Crystal	Symmetry	Case	Theory	Result
PbZnSnS3	P3m1	on the lattice of PbCdSnS3	DFT-HSE06	theoretical Eg^dir 0.776 eV
Cu4Mg2SiGeS8	Pm	-	DFT-HSE06	theoretical Eg^dir 2.480 eV
CaPdF6	Fm-3m	-	HSE12s	theoretical Eg^dir 5.202 eV; G_VRH 24.18 GPa; Young's modulus (Voigt–Reuss–Hill average) 64.19 GPa; elastic constant C11 156.9 GPa; elastic constant C12 14.46 GPa; elastic constant C44 9.31 GPa
Cd2ZnTe3	P3m1	-	B3LYP	theoretical Eg^dir 1.728 eV